DFT results

trigonal Mg3Nb6O11 (P-3m1), Mo atom occupying a Mg lattice site (4-fold site), 1 in 6 / r²SCAN / cell parameter a 6.059 Å / unit cell dimension c 7.489 Å / ⟨d_NN⟩ (dopant site, 4-fold coordination) 1.965 Å / lattice volume change on a per-atom basis 0.643 %
orthorhombic Ba2VN3 (Cmce), Ge atom occupying a N lattice site (site 2 of 3), 1 in 12 / r²SCAN / cell parameter a 5.924 Å / lattice parameter b 11.87 Å / unit cell dimension c 13.47 Å / average distance from the impurity site to its closest neighbour 2.396 Å / lattice volume change on a per-atom basis 7.022 %
epsilon-Ti2N, Hf atom occupying a Ti lattice site, 12.5% Hf / r²SCAN / cell parameter a 4.991 Å / unit cell dimension c 3.054 Å / ⟨d_NN⟩ (dopant site, 3-fold coordination) 2.174 Å / lattice volume change on a per-atom basis 3.323 %
hexagonal Ti4C3Sb (P6_3/mmc), N atom occupying a C lattice site (site 2 of 2), 16.7% N / r²SCAN / cell parameter a 3.144 Å / unit cell dimension c 23.14 Å / ⟨d_NN⟩ (dopant site, 6-fold coordination) 2.155 Å / lattice volume change on a per-atom basis -0.716 %
ZrCoSi2 (Immm), Nb substituting for Zr (14-fold site), 1 in 8 / r²SCAN / cell parameter a 3.855 Å / lattice parameter b 8.089 Å / unit cell dimension c 14.84 Å / ⟨d_NN⟩ (dopant site, 14-fold coordination) 3.016 Å / lattice volume change on a per-atom basis -0.608 %
monoclinic SrBiAs (C2/c), Ba atom occupying a Sr lattice site, 1 in 10 / PBEsol / cell parameter a 4.519 Å / lattice parameter b 18.19 Å / unit cell dimension c 4.326 Å / ⟨d_NN⟩ (dopant site, 10-fold coordination) 3.463 Å / lattice volume change on a per-atom basis 1.095 %
hexagonal BaCrS3 (P6_3/mmc), vanadium atom occupying a Cr lattice site, 1 in 6 / PBEsol / cell parameter a 6.583 Å / unit cell dimension c 5.501 Å / ⟨d_NN⟩ (dopant site, 6-fold coordination) 2.338 Å / lattice volume change on a per-atom basis 0.412 %
tetragonal Pt3Al (P4/mbm), Y atom occupying a Pt lattice site (site 2 of 3), 1 in 24 / r²SCAN / cell parameter a 5.497 Å / unit cell dimension c 8.003 Å / ⟨d_NN⟩ (dopant site, 13-fold coordination) 2.909 Å / lattice volume change on a per-atom basis 2.494 %